At the Boltzmann equation in r²SCAN+U level, NiGe(BO3)2 (R-3) shows a proportion of κ_lat due to intermode phonon tunnelling at room temperature (Boltzmann transport, r²SCAN+U) of 1.00 % and a mean relative phonon linewidth at room temperature (BTE, r2SCAN+U) of 0.80 %.
According to Boltzmann equation in r²SCAN+U, scheelite calcium tungstate has a proportion of κ_lat due to intermode phonon tunnelling at room temperature (Boltzmann transport, r²SCAN+U) of 13.33 %, a r2SCAN+U Boltzmann-transport phonon thermal conductivity anisotropy factor (highest/lowest direction) at room temperature of 1.12, a κ_lat along the lowest-conductivity axis (T = 300 K, BTE, r²SCAN+U) of 2.56 W m⁻¹ K⁻¹, a mean relative phonon linewidth at room temperature (BTE, r2SCAN+U) of 2.82 % and a Tr(κph)/3 at room temperature from the phonon Boltzmann equation at the r2SCAN+U level of 2.77 W m⁻¹ K⁻¹. When it is measured, the thermal conductivity is 4.6 W/(m K) (single crystal).
At the Boltzmann equation in r²SCAN+U level, Bi2MnScO6 (C2/c, no. 15) shows a proportion of κ_lat due to intermode phonon tunnelling at room temperature (Boltzmann transport, r²SCAN+U) of 21.29 % and a mean relative phonon linewidth at room temperature (BTE, r2SCAN+U) of 3.24 %.
At the Boltzmann equation in r²SCAN+U level, namansilite (NaMnSi2O6) shows a proportion of κ_lat due to intermode phonon tunnelling at room temperature (Boltzmann transport, r²SCAN+U) of 7.26 % and a r2SCAN+U average phonon linewidth-to-frequency ratio at room temperature of 1.5 %.
At the Boltzmann equation in r²SCAN+U level, Cu2MoO5 (C2/m, no. 12) shows a proportion of κ_lat due to intermode phonon tunnelling at room temperature (Boltzmann transport, r²SCAN+U) of 23.00 % and a mean relative phonon linewidth at room temperature (BTE, r2SCAN+U) of 5.10 %.
According to Boltzmann equation in r²SCAN+U, Al2V2O7 (C2/c, no. 15) has a proportion of κ_lat due to intermode phonon tunnelling at room temperature (Boltzmann transport, r²SCAN+U) of 18.60 % and a mean relative phonon linewidth at room temperature (BTE, r2SCAN+U) of 2.60 %.
According to Boltzmann equation in r²SCAN+U, RaCuZnF7 (P2_1/c, no. 14) has a proportion of κ_lat due to intermode phonon tunnelling at room temperature (Boltzmann transport, r²SCAN+U) of 18.08 % and a mean relative phonon linewidth at room temperature (BTE, r2SCAN+U) of 3.36 %.
According to Boltzmann equation in r²SCAN+U+rVV10, Ca2VCl6 (C2/m, no. 12) has a proportion of κ_lat due to intermode phonon tunnelling at room temperature (Boltzmann transport, r²SCAN+U) of 5.00 %, a highest-to-lowest directional LTC ratio at room temperature in r2SCAN+U with dispersion correction of 8.1 and a frequency-normalised mean phonon broadening at room temperature in r2SCAN+U with van der Waals interactions of 2.5 %.
At the Boltzmann equation in r²SCAN+U level, PdCrTiO6 (P42nm) shows a proportion of κ_lat due to intermode phonon tunnelling at room temperature (Boltzmann transport, r²SCAN+U) of 6.17 % and a mean relative phonon linewidth at room temperature (BTE, r2SCAN+U) of 1.87 %.
According to Boltzmann equation in r²SCAN+U, MnFeO3 (Ibca, no. 73) has a proportion of κ_lat due to intermode phonon tunnelling at room temperature (Boltzmann transport, r²SCAN+U) of 9.74 % and a r2SCAN+U average phonon linewidth-to-frequency ratio at room temperature of 2.2 %.
At the Boltzmann equation in r²SCAN+U level, Sr5Cu2O8 (I4/mmm, no. 139) shows a proportion of κ_lat due to intermode phonon tunnelling at room temperature (Boltzmann transport, r²SCAN+U) of 9.13 %, a r2SCAN+U Boltzmann-transport phonon thermal conductivity anisotropy factor (highest/lowest direction) at room temperature of 1.20, a κ_lat along the lowest-conductivity axis (T = 300 K, BTE, r²SCAN+U) of 4.52 W m⁻¹ K⁻¹, a mean relative phonon linewidth at room temperature (BTE, r2SCAN+U) of 2.45 % and a Tr(κph)/3 at room temperature from the phonon Boltzmann equation at the r2SCAN+U level of 4.81 W m⁻¹ K⁻¹.
At the Boltzmann equation in r²SCAN+U level, fingerite (Cu11V6O26) shows a proportion of κ_lat due to intermode phonon tunnelling at room temperature (Boltzmann transport, r²SCAN+U) of 33.00 % and a mean relative phonon linewidth at room temperature (BTE, r2SCAN+U) of 3.90 %.
According to Boltzmann equation in r²SCAN+U, LiCoAsO4 (Pnma) has a proportion of κ_lat due to intermode phonon tunnelling at room temperature (Boltzmann transport, r²SCAN+U) of 21.84 % and a mean relative phonon linewidth at room temperature (BTE, r2SCAN+U) of 6.83 %.
At the Boltzmann equation in r²SCAN+U level, Sr6YMn(BO3)6 (P-1, no. 2) shows a proportion of κ_lat due to intermode phonon tunnelling at room temperature (Boltzmann transport, r²SCAN+U) of 20.43 % and a mean relative phonon linewidth at room temperature (BTE, r2SCAN+U) of 2.67 %.
At the Boltzmann equation in r²SCAN+U level, Cr2O(PO4) (C2/c, no. 15) shows a proportion of κ_lat due to intermode phonon tunnelling at room temperature (Boltzmann transport, r²SCAN+U) of 7.00 % and a mean relative phonon linewidth at room temperature (BTE, r2SCAN+U) of 1.80 %.
At the Boltzmann equation in r²SCAN+U level, Cd2Pd3O8 (C2/m, no. 12) shows a proportion of κ_lat due to intermode phonon tunnelling at room temperature (Boltzmann transport, r²SCAN+U) of 1.51 %, a r2SCAN+U Boltzmann-transport phonon thermal conductivity anisotropy factor (highest/lowest direction) at room temperature of 1.68, a κ_lat along the lowest-conductivity axis (T = 300 K, BTE, r²SCAN+U) of 8.43 W m⁻¹ K⁻¹, a r2SCAN+U average phonon linewidth-to-frequency ratio at room temperature of 0.9 % and an average κ_lat (r2SCAN+U, 300 K) of 12.24 W m⁻¹ K⁻¹.